ZnAlSbTe (space group R3m)
functional: TPSSh
calculated smallest direct gap: 1.890 eV

MgSc2O4 (space group Imma)
functional: PBEsol
static dielectric constant ε0: 13.3

Hg6MgS2Se5 (space group R3m)
functional: vdW-DF-cx
formation energy per atom: -0.42 eV atom⁻¹

Mo2 S2 Se1 Te1 (space group Cm), +2% biaxial strain in the (100) plane
functional: LDA (VWN)
calculated smallest direct gap: 0.977 eV

S1 Se1 Te1 Zn3 (space group Imm2)
functional: LDA
electron effective mass m*: 0.11 m_e

Hf2 S1 Sn1 Te5 (space group Cm)
functional: PBEsol
calculated VBM–CBM gap: 0.00 eV

BaPdO3 (space group P6322)
functional: PBEsol
elastic stiffness c13: 62.46 GPa
elastic stiffness c33: 232.5 GPa
elastic stiffness c44: 37.93 GPa
ν_VRH: 0.333
longitudinal acoustic velocity (polycrystalline average): 4.866 km/s
aggregate shear-wave velocity VS: 2.434 km/s

B2 N1 P1 (space group I-42d), -2.4% biaxial strain in the (001) plane
functional: GFN1-xTB (tight binding)
calculated VBM–CBM gap: 3.27 eV